First-principles data

| formula | symmetry | system | theory | volume [Å³ per atom] |
|---|---|---|---|---|
| Zr5CuPb3 | P6_3/mcm, No. 193 | +1% biaxial strain in the (0001) plane | PBE | 22.4 |